DFT results

Compound, Space group, Functional, Refractive index from the r2SCAN meta-GGA, r2SCAN birefringence, experimental value
CLYC (Cs2LiYCl6), -, "r2SCAN, on the structure from r2SCAN+rVV10, of the electrons alone, at long wavelengths", 1.693, 0.000, refractive index = 1.81 (at 305 nm)
monoclinic BiNbO4, "C2/c, no. 15", "r2SCAN, on the structure from HSE06, of the electrons alone, at long wavelengths", 2.475, 0.200, -
triclinic KAsF6, "P-1, no. 2", "r2SCAN, on the structure from r2SCAN+rVV10, of the electrons alone, at long wavelengths", 1.339, 0.031, -
rhombohedral PbTi(BO3)2, "R-3, no. 148", "r2SCAN, on the structure from HSE06, of the electrons alone, at long wavelengths", 2.156, 0.110, -
triclinic NaPF6, "P1, no. 1", "r2SCAN, on the structure from r2SCAN+rVV10, of the electrons alone, at long wavelengths", 1.276, 0.014, -